Calculated properties

- BaV2O6 in C222, #21: MS2 (remark: doubtful: it includes the strain energy of another functional's geometry) formation energy -2.7 eV/atom [experimental value: formation enthalpy = -2282 kJ/mol (298 K)]
- LiSnN in P6_3mc, #186: r²SCAN formation energy -0.3 eV/atom
- Sr2TiPbO6 in Fm-3m, #225: LDA (remark: doubtful: it includes the strain energy of another functional's geometry) formation energy -2.8 eV/atom
- Rh3Sn in P63/mmc: MACE-MPA-0 (machine-learned potential) formation energy -0.3 eV/atom
- Zr2InN in R-3m, #166: SCAN (remark: doubtful: it includes the strain energy of another functional's geometry) formation energy -1.2 eV/atom
- IrNiCuAl in F-43m, #216: HSE06 formation energy -0.4 eV/atom
- Y2Ni2Sn in Immm, #71: AM05 formation energy -0.6 eV/atom
- VIr2Zn in P4/mmm, #123: AM05 formation energy -0.4 eV/atom
- Lu2TaNbSe8 in C2: r²SCAN formation energy -1.2 eV/atom
- Mg3SSe2 in Immm, #71: PET-OMat-S (machine-learned potential) formation energy -1.3 eV/atom
- LaYInZn in F-43m, #216: PET-OMat-S (machine-learned potential) formation energy -0.4 eV/atom
- YZrPb in P4/nmm, #129: r2SCAN+rVV10 (remark: doubtful: it includes the strain energy of another functional's geometry) formation energy -0.6 eV/atom